DFT results

Within G0W0 with spin-orbit coupling, Ga7YSe20 (Cm) is found to have a calculated electronic band gap of 1.74 eV.
Zr2Se3S3 (Pm) was studied in DFT-HSE06, where its calculated electronic band gap equals 1.36 eV.
Within DFT-HSE06, cubic cobalt(II) oxide (Fm-3m) is found to have a calculated electronic band gap of 3.60 eV.
ThGe (Fm-3m) was studied in r2SCAN+rVV10, where its calculated electronic band gap equals 0.00 eV.
ScBiSe3 (R3m) was studied in DFT-HSE06, where its calculated electronic band gap equals 1.51 eV.
CoGdGe2 (Cmcm) was studied in DFT-r2SCAN, where its calculated electronic band gap equals 0.00 eV.
Within DFT-HSE06, Cd3HgO4 (Pmn21) is found to have a calculated electronic band gap of 0.60 eV.
Within DFT-r2SCAN, MgSc2Si2 (P4/mbm) is found to have a calculated electronic band gap of 0.00 eV.
Al2Cu2SeS3 (C2) was studied in DD-RSH-CAM with spin-orbit coupling, where its calculated electronic band gap equals 3.60 eV.
Within r2SCAN+rVV10, BaLa5Se8 (I-4) is found to have a calculated electronic band gap of 0.00 eV.
ZrFeP (Pnma) (no spin) was studied in r2SCAN+rVV10, where its calculated electronic band gap equals 0.00 eV.
Ba3Mo2O9 (R-3c) was studied in DD-r2SCANH with spin-orbit coupling, where its calculated electronic band gap equals 5.17 eV.
Within DFT-r2SCAN, Nb54N (P4/mmm) (non-spin-polarized) is found to have a calculated electronic band gap of 0.00 eV.
coesite (SiO2) (C2/c) (start: r²SCAN) was studied in GW (G₀W₀@r2SCAN), where its calculated electronic band gap equals 9.54 eV. In experiments on SiO2 (quartz, P3121), the band gap is 9.0 eV (approximate).
Within DFT-r2SCAN, Nb2Ti2C3 (R-3m) (non-spin-polarized) is found to have a calculated electronic band gap of 0.00 eV.
Within DFT-HSE06, AsS2 (P21) is found to have a calculated electronic band gap of 2.06 eV.
Within DFT-HSE06, HfSr2O4 (Pbam) is found to have a calculated electronic band gap of 5.03 eV.
Within DFT-HSE06, HgGaAlO4 (Imma) is found to have a calculated electronic band gap of 2.50 eV.
half-Heusler BiNiSc was studied in DFT-HSE06, where its calculated electronic band gap equals 0.26 eV.
GaZnGeAs3 (Cm) was studied in DFT-HSE06, where its calculated electronic band gap equals 0.65 eV.
Within DFT-HSE06, AlHg2CuS4 (I-42m) is found to have a calculated electronic band gap of 1.45 eV.
Within DFT-HSE06, Zr2MoO6 (P-1) is found to have a calculated electronic band gap of 1.85 eV.
Within DFT-HSE06, CrGeSbO6 (P-421m) is found to have a calculated electronic band gap of 2.04 eV.
Zr2N (P42/mnm) was studied in DFT-r2SCAN, where its calculated electronic band gap equals 0.00 eV.